Simulation summary

formula & space group & case & theory & remark & result \\
\hline
C49 TiSi2 & Cmcm & (001) surface, 7.1 Å film & GGA-PBEsol & - & mean nearest-neighbor separation 2.453 Å; slab thickness between the outermost nuclei 5.529 Å; shortest nearest-neighbor distance 2.368 Å \\
Cs2Se & Pnma & (001) surface, 21.4 Å film & r²SCAN & - & mean nearest-neighbor separation 3.545 Å; slab thickness between the outermost nuclei 20.02 Å; shortest nearest-neighbor distance 3.465 Å \\
beta-brass (CuZn) & - & (1 1 0) face, film thickness 8.4 Å & GGA-PBE & - & mean nearest-neighbor separation 2.581 Å; slab thickness between the outermost nuclei 6.712 Å; shortest nearest-neighbor distance 2.575 Å \\
GaAlAs2 & R3m & (11-20) surface, 10.0 Å film & r²SCAN & - & mean nearest-neighbor separation 2.437 Å; slab thickness between the outermost nuclei 8.479 Å; shortest nearest-neighbor distance 2.416 Å \\
PdNiBi$_{2}$ & P$\bar{3}$m1, trigonal & (11$\bar{2}$0) face, film thickness 4.3 Å & GGA-PBE & - & mean nearest-neighbor separation 2.616 Å; slab thickness between the outermost nuclei 2.648 Å; shortest nearest-neighbor distance 2.576 Å \\
cadmoselite (CdSe) & - & (10$\bar{1}$0) face, film thickness 7.6 Å & GGA-PBE & - & mean nearest-neighbor separation 2.611 Å; slab thickness between the outermost nuclei 5.624 Å; shortest nearest-neighbor distance 2.568 Å \\
BaHfCCl & R3m, rhombohedral & (11$\bar{2}$0) face, film thickness 3.6 Å & GGA-PBE & - & mean nearest-neighbor separation 2.376 Å; slab thickness between the outermost nuclei 2.946 Å; shortest nearest-neighbor distance 2.046 Å \\
TiHfCN & P4/mmm & (110) surface, 4.5 Å film & GGA-PBEsol & - & mean nearest-neighbor separation 2.120 Å; slab thickness between the outermost nuclei 2.230 Å; shortest nearest-neighbor distance 2.052 Å \\
AlSb & - & (110)-oriented slab, approximately 9 Å thick, with As on the outermost Sb sites & r²SCAN & - & mean nearest-neighbor separation 2.519 Å; vertical height h between the lowest and highest atoms 6.503 Å; nearest-neighbour separation between a substitutional atom and the host film 2.454 Å \\
1T-SnSe$_{2}$ & P$\bar{3}$m1, trigonal & nanosheet, 3 layers thick & PBE+D3(BJ) & - & mean nearest-neighbor separation 2.729 Å; vertical height h between the lowest and highest atoms 15.23 Å; average spacing between adjacent layers 6.015 Å \\
HfZrC$_{2}$ & R$\bar{3}$m, rhombohedral & (10$\bar{1}$0) face, film thickness 5.7 Å & GGA-PBEsol & - & mean nearest-neighbor separation 2.133 Å; slab thickness between the outermost nuclei 4.368 Å; shortest nearest-neighbor distance 2.117 Å \\
Sr$_{2}$Ag$_{2}$AsPb & P$\bar{6}$m2, hexagonal & (11$\bar{2}$0) face, film thickness 7.1 Å & GGA-PBE & - & mean nearest-neighbor separation 2.863 Å; slab thickness between the outermost nuclei 5.396 Å; shortest nearest-neighbor distance 2.584 Å \\
Ruddlesden-Popper Ba$_{2}$SnO$_{4}$ & I4/mmm, tetragonal & (0 0 1) face, film thickness 13.2 Å & LDA & - & mean nearest-neighbor separation 2.228 Å; slab thickness between the outermost nuclei 10.62 Å; shortest nearest-neighbor distance 2.022 Å \\
ZrS & P4/nmm & (110) surface, 5.1 Å film & GGA-PBE & - & mean nearest-neighbor separation 2.587 Å; slab thickness between the outermost nuclei 3.156 Å; shortest nearest-neighbor distance 2.587 Å \\
bcc Cr & - & (0 0 1) face, film thickness 4.2 Å & GGA-PBEsol & doubtful & mean nearest-neighbor separation 2.398 Å; slab thickness between the outermost nuclei 2.681 Å; shortest nearest-neighbor distance 2.398 Å \\
Sc$_{2}$SeTe$_{2}$ & P$\bar{6}$m2, hexagonal & (11$\bar{2}$0) face, film thickness 6.5 Å & GGA-PBE & - & mean nearest-neighbor separation 2.713 Å; slab thickness between the outermost nuclei 4.600 Å; shortest nearest-neighbor distance 2.462 Å \\
TiS & P$\bar{6}$m2, hexagonal & (11$\bar{2}$0) face, film thickness 6.5 Å & GGA-PBE & - & mean nearest-neighbor separation 2.413 Å; slab thickness between the outermost nuclei 5.307 Å; shortest nearest-neighbor distance 2.387 Å \\
1T-TaS$_{2}$ & - & nanosheet, 3 layers thick & PBE+D3(BJ) & - & mean nearest-neighbor separation 2.468 Å; vertical height h between the lowest and highest atoms 14.69 Å; average spacing between adjacent layers 5.798 Å \\
Sn$_{2}$S$_{3}$Se & Pmc2$_{1}$, orthorhombic & nanosheet, 2 layers thick & PBE+D3(BJ) & - & mean nearest-neighbor separation 2.607 Å; vertical height h between the lowest and highest atoms 9.011 Å; average spacing between adjacent layers 5.901 Å \\
CSi$_{3}$ & Fmm2, orthorhombic & (1 0 0) face, film thickness 5.1 Å & GGA-PBE & - & mean nearest-neighbor separation 1.888 Å; slab thickness between the outermost nuclei 3.828 Å; shortest nearest-neighbor distance 1.812 Å \\
MgCd$_{3}$ZnTe$_{5}$ & R3m, rhombohedral & (11$\bar{2}$0) face, film thickness 9.0 Å & GGA-PBEsol & - & mean nearest-neighbor separation 2.714 Å; slab thickness between the outermost nuclei 7.434 Å; shortest nearest-neighbor distance 2.581 Å \\
ε-AuSn$_{2}$ & - & (1 0 0) face, film thickness 3.5 Å & GGA-PBE & - & mean nearest-neighbor separation 2.734 Å; slab thickness between the outermost nuclei 2.263 Å; shortest nearest-neighbor distance 2.673 Å \\
BiSb$_{3}$TeSe$_{5}$ & - & nanosheet & GGA-PBEsol & - & mean nearest-neighbor separation 2.822 Å; vertical height h between the lowest and highest atoms 7.150 Å; unit-cell edge length a 4.061 Å; lattice parameter b 7.043 Å; average distance from Te to its 3 nearest neighbors 3.089 Å; average distance from Se to its 3 nearest neighbors 2.846 Å \\
HfMoN$_{2}$ & P$\bar{6}$m2, hexagonal & (11$\bar{2}$0) face, film thickness 5.5 Å & GGA-PBE & - & mean nearest-neighbor separation 2.106 Å; slab thickness between the outermost nuclei 4.402 Å; shortest nearest-neighbor distance 2.018 Å \\